## TbPtBi [P63mc]
DFT (r2SCAN) results
heat of formation: -1.03 eV/atom

## RbNaIn2Te4 [P4/mcc]
r2SCAN+rVV10 results
elastic shear modulus: 12.6 GPa
modulus of elasticity: 31.7 GPa